cubic O3Y2, Zr-for-Y substitution adjacent to an O monovacancy (Zr_Y–V_O) by r²SCAN → lowest energy found relative to the nearest pair (charge +3, 4.0 Å apart) 0.06 eV, lowest energy found relative to the nearest pair (charge +3, 4.22 Å apart) -0.01 eV, lowest energy found relative to the nearest pair (charge +3, 4.47 Å apart) -0.08 eV, lowest energy found relative to the nearest pair (charge +3, 4.49 Å apart) -0.08 eV, lowest energy found relative to the nearest pair (charge +3, 4.5 Å apart) 0.03 eV, lowest energy found relative to the nearest pair (charge +3, 4.51 Å apart) 0.03 eV
wurtzite GaN in P63mc, Sc-for-Ga substitution adjacent to a Ga monovacancy (Sc_Ga–V_Ga) by r²SCAN (remark: Sc_Ga–v_Ga can rearrange into a lower defect) → lowest energy found relative to the nearest pair (charge -3, 4.5 Å apart) 0.22 eV
wurtzite AlN in P63mc, S on N's site next to Y on Al's site by r²SCAN → lowest energy found relative to the nearest pair (charge +1, 3.08 Å apart) -0.79 eV, lowest energy found relative to the nearest pair (charge +1, 3.64 Å apart) -0.50 eV, lowest energy found relative to the nearest pair (charge +1, 4.37 Å apart) -0.21 eV
m-O2Zr, Sc-for-Zr substitution adjacent to a Ti-for-Zr substitution (Sc_Zr–Ti_Zr) by r²SCAN → lowest energy found relative to the nearest pair (charge -1, 4.56 Å apart) 0.08 eV
3C-SiC in F-43m, B on C's site next to B on Si's site by r²SCAN → lowest energy found relative to the nearest pair (charge -2, 3.61 Å apart) -0.11 eV
wurtzite ZnO in P63mc, Al on Zn's site next to Sn on Zn's site by r²SCAN → lowest energy found relative to the nearest pair (charge +3, 4.56 Å apart) -0.16 eV
CuAu-I ordered In0.5Ga0.5As, Te-for-As substitution adjacent to an In monovacancy (Te_As–V_In), chemically ordered alloy by r²SCAN → lowest energy found relative to the nearest pair (charge -2, 4.8 Å apart) 0.55 eV, lowest energy found relative to the nearest pair (charge -2, 4.91 Å apart) 0.55 eV
2H-MoS2 in P63/mmc, Se-for-S substitution adjacent to a Ti-for-Mo substitution (Se_S–Ti_Mo) by r²SCAN → lowest energy found relative to the nearest pair (charge -2, 3.98 Å apart) -0.05 eV, lowest energy found relative to the nearest pair (charge -2, 4.61 Å apart) -0.06 eV, lowest energy found relative to the nearest pair (charge -2, 5.08 Å apart) -0.02 eV
bixbyite In2O3 in Ia-3, C-for-O substitution adjacent to a F-for-O substitution (C_O–F_O) by r²SCAN → lowest energy found relative to the nearest pair (charge -1, 4.13 Å apart) 0.51 eV, lowest energy found relative to the nearest pair (charge -1, 4.33 Å apart) 0.61 eV, lowest energy found relative to the nearest pair (charge -1, 4.37 Å apart) 0.58 eV, lowest energy found relative to the nearest pair (charge -1, 4.5 Å apart) 0.55 eV, lowest energy found relative to the nearest pair (charge -1, 4.54 Å apart) 0.63 eV, lowest energy found relative to the nearest pair (charge -1, 4.64 Å apart) 0.66 eV
monoclinic HfO2 in P21/c, Nb on Hf's site next to a vacancy of O by r²SCAN → lowest energy found relative to the nearest pair (charge +3, 4.87 Å apart) -0.09 eV, lowest energy found relative to the nearest pair (charge +3, 4.98 Å apart) -0.08 eV
β-Ga2O3 in C2/m, Be-for-Ga substitution adjacent to a Hf-for-Ga substitution (Be_Ga–Hf_Ga) by r²SCAN → lowest energy found relative to the nearest pair (charge 0, 4.47 Å apart) 0.30 eV
α-Al2O3 in R-3c, Ga-for-Al substitution adjacent to a Mg-for-Al substitution (Ga_Al–Mg_Al) by r²SCAN → lowest energy found relative to the nearest pair (charge -1, 3.85 Å apart) -0.02 eV
diamond cubic Si in Fd-3m, Sb on Si's site next to a vacancy of Si by r²SCAN → lowest energy found relative to the nearest pair (charge +1, 3.85 Å apart) 0.88 eV, lowest energy found relative to the nearest pair (charge +1, 4.52 Å apart) 0.90 eV, lowest energy found relative to the nearest pair (charge +1, 5.45 Å apart) 0.95 eV
α-Ge, substitutional Ga dopant adjacent to a substitutional Si dopant (Ga_Ge–Si_Ge) by r²SCAN → lowest energy found relative to the nearest pair (charge -1, 4.01 Å apart) -0.03 eV, lowest energy found relative to the nearest pair (charge -1, 4.71 Å apart) -0.02 eV, lowest energy found relative to the nearest pair (charge -1, 5.68 Å apart) -0.03 eV
cubic O3Sc2, F-for-O substitution adjacent to a Zr-for-Sc substitution (F_O–Zr_Sc) by r²SCAN → lowest energy found relative to the nearest pair (charge +2, 3.68 Å apart) -0.27 eV, lowest energy found relative to the nearest pair (charge +2, 3.9 Å apart) -0.29 eV, lowest energy found relative to the nearest pair (charge +2, 4.16 Å apart) -0.30 eV, lowest energy found relative to the nearest pair (charge +2, 4.17 Å apart) -0.30 eV, lowest energy found relative to the nearest pair (charge +2, 4.18 Å apart) -0.29 eV, lowest energy found relative to the nearest pair (charge +2, 4.2 Å apart) -0.28 eV
ZB AsGa, Be-for-Ga substitution adjacent to a Ga monovacancy (Be_Ga–V_Ga) by r²SCAN (remark: Be_Ga–v_Ga can rearrange into a lower defect) → lowest energy found relative to the nearest pair (charge -4, 5.67 Å apart) -0.32 eV